First-principles data

Formula	Symmetry	System	Method	Remark	Phonon frequency (below which 50% of the heat is carried) [THz]	Phonon mean free path (below which 50% of the heat is carried) [nm]
alpha-Ga2O3	R-3c	interstitial Ni, charge +2, 2 unpaired electrons, no free-carrier scattering, 1e20 defects/cm³, 300 K, relaxation-time approximation	r2SCAN + T-matrix and Boltzmann transport	this method missed its lab check on dopants that give free carriers; the defect's scattering is probably a little low; leaves out scattering by the defect's spin or reorientation	2.3	70
aluminum nitride (AlN)	-	interstitial As atom, 1 × 10²⁰ cm⁻³ neutral defects, each with 1 unpaired spin, at 300 K within the RTA	PBEsol (partly with r2SCAN force constants) + T-matrix and Boltzmann transport	the same calculation in r2SCAN missed its lab check; leaves out scattering by the defect's spin or reorientation	4.7	76
rutile tin dioxide	-	As on the O site, charge state +3, off-site As (interstitial–vacancy-like), free-carrier scattering neglected, defect concentration 1×10²⁰ cm⁻³, 300 K, RTA	PBEsol (partly with r2SCAN force constants) + T-matrix and Boltzmann transport	the same calculation in r2SCAN missed its lab check on dopants that give free carriers; the defect's scattering is probably a little low	2.6	24